CsCl-type MgLi was studied in GGA-PBEsol, where its E_form equals -0.1 eV atom⁻¹.
Mg3Zn3SSe5 (space group Cm) (1 + 1 superlattice) was studied in GLLB-SC, where its hole conductivity effective mass (directional harmonic mean) equals 0.480 m₀.
Within PET-OMat-S (machine-learned potential), HfCoNi (space group P-4m2) (2 + 2 superlattice) is found to have a Hill shear modulus of 72.01 GPa, a Hill-averaged Young's modulus of 189.3 GPa, a Voigt-Reuss-Hill Poisson ratio ν_VRH of 0.314, a longitudinal acoustic velocity (polycrystalline average) of 4.695 km s⁻¹, a transverse acoustic velocity v_T in polycrystalline form of 2.444 km s⁻¹ and a Debye temperature from elastic constants of 341.1 K.
TaNbVC2 (space group R3m) was studied in r²SCAN, where its density of states within about 0.4 eV of the Fermi energy equals 0.391 states/eV per atom.